First-principles data

1. SiO2 [P41212], cleavage on the (001) plane, α-cristobalite structure, cut between atomic planes 0.79 Å apart, with O outermost on both sides: DFT-r2SCAN rigid-body separation energy E_sep at a crack opening of 1.4 Å 4.990 J m⁻², rigid-body separation energy E_sep at a crack opening of 1.9 Å 5.636 J m⁻², rigid-body separation energy E_sep at a crack opening of 2.6 Å 5.944 J m⁻², rigid-body separation energy E_sep at a crack opening of 3.6 Å 6.051 J m⁻², energy per unit area to pull the two halves far apart without relaxation 6.081 J m⁻²
2. gaseous Co(NH2)(iPr-amd)⁻, triplet, anion of: amido(N,N'-diisopropylacetamidinato)cobalt: ωB97X-D3(BJ) zero-point vibrational energy 7.271 eV
3. Cu substituting for Al at the coincidence interface of RuAl(110) with Ti(0001), most stable site, one solute atom per 1.26 nm², matched at 10:18 surface cells, rotated by 5.3°, Ti strained by -2.2% and -4.2%: DFT-r2SCAN (remark: an idealized interface, with no sites tried inside the Ti; a lower structure may exist; a lower, rearranged form isn't counted) nearest Ru neighbor distance of the Cu solute 2.57 Å, nearest Ti neighbor distance of the Cu solute 2.64 Å, nearest Al neighbor distance of the Cu solute 2.94 Å, Hirshfeld-partitioned magnetic moment of solute Cu 0.00 Bohr magnetons, Voronoi atomic volume of segregated Cu 13.9 Å3
4. Ir [Fm-3m], Al-F pair (Al on Ir's site and F off-centre on a vacant Ir site), 108-site supercell, 4.23 Å apart, on lattice sites 3.85 Å apart, sharing no host neighbours, F beside 3 Ir: RPBE on rescaled r²SCAN geometries (remark: the same calculation in r2SCAN missed its lab check on indium's pairs in Cu and Ag; may include binding to the vacancy beside F) binding energy (positive for attraction) -0.144 eV
5. bare Cu(111) slab, C atom (bonded to H and 2 C, and to Cu of the surface; one of 2 alike) of intact adsorbed ScCp3, adsorbate coverage of 1.14 per nm²: r²SCAN+rVV10 (remark: partly dissociated, with a bond stretched by over 18%) C–H bond length 1.08 Å, shortest C–C bond length 1.41 Å, length of the longest carbon–carbon bond 1.43 Å, length of the C-Cu bond to the substrate 2.25 Å, height above the topmost non-hydrogen atom of the adsorbate-free surface 2.3 Å
6. Y-substituted polar orthorhombic HfO₂ with Y on 6.25% of cation sites and 1.56% of the O sites vacant to compensate it, epitaxially strained to the (111) plane of the polar phase at -2% biaxial strain, in its own lowest-energy orientation, single Hf₃₀Y₂O₆₃ SQS: r²SCAN+rVV10 (remark: not checked against measurements) energy above the polar Pca2_1 film -0.6 meV per formula unit
7. tetragonal (P42/nmc) Hf0.5Zr0.5O2 with Gd on 12.5% of the cation sites and compensating vacancies on 3.12% of the O sites, clamped to the polar phase's (111) plane at +2% biaxial strain, in its own lowest orientation, one quasi-random Hf14Zr14Gd4O62 cell: HSE06 on r²SCAN+rVV10 geometries (remark: the same calculation in r2SCAN+rVV10 missed its lab check; the polar phase is strongly distorted; the tetragonal cell is distorted, and is tetragonal only on average) energy above the polar Pca2_1 film -18.1 meV per formula unit
8. MgZnO2 [Pmc21], Mo on Mg's site, an ordered alloy: DFT-HSE06 (remark: a less sure level; less sure for a partly filled d or f shell; the host's gap may be too narrow) transition level (+4/+3) above Ev 0.60 eV, transition level (+4/+3) below Ec 3.27 eV, triple donor level (+3/+2) above Ev 1.23 eV, triple donor level (+3/+2) below Ec 2.63 eV